Calculations on thermal ALD of TiN on N/Ti-terminated TiN(100) from Ti(CH3)2Cp2, then NH3, then H2 (doses: 10 Pa for 2 s then 100 Pa for 10 s then 100 Pa for 10 s, with 5 s purges) with a mean-field microkinetic model on optB88-vdW//rev-vdW-DF2 (worse than guessing on published processes) (remark: this model missed its lab check; the model lacks some of a nitride's states, so a lack of growth may be false; the model has no sink for the precursor's carbon, so any that stays limits growth; no growth of TiN, with solid C favoured; that may be false, as this functional puts deposition too far uphill) yield a net per-cycle N growth at 200 °C of 0.018 atoms/nm² and a net per-cycle Ti growth at 200 °C of 0.018 atoms/nm².